Simulation summary

crystal & symmetry & system & functional & result \\
\hline
Sr2Ga2Ge & C2/m & (010) surface, 6.3 Å film & DFT (PBEsol) & N(E) within ~0.2 eV of E$_F$ 0.552 states/eV per atom \\
Y$_8$GaSb$_3$Te$_4$ & R$\bar{3}$m & neutral interstitial B atom, supercell of 32 atoms & DFT (r2SCAN) & largest displacement of a host atom 0.360 angstrom \\